DFT results

When the (110) surface of Ti5Mo (space group P-1) (7.9 Å film) is calculated with HSE06, the mean density of states in a window of roughly ±0.2 eV centred on EF is 0.851 states/eV per atom.
When Al₄Ni₂PtCo (space group P4mm) is calculated with PBEsol+SOC, the mean density of states in a window of roughly ±0.2 eV centred on EF is 0.426 states/eV per atom, the maximum atom-resolved spin moment is 0.440 μ_B and the largest absolute orbital contribution to an atom's magnetic moment is 0.019 μ_B.
When NiScMg (space group Cmcm) is calculated with HSE06, the mean density of states in a window of roughly ±0.2 eV centred on EF is 0.494 states/eV per atom.
When the (100) face of IrTaSr (space group P4/nmm) (11.3 Å thin film) is calculated with HSE06, the mean density of states in a window of roughly ±0.2 eV centred on EF is 0.575 states/eV per atom.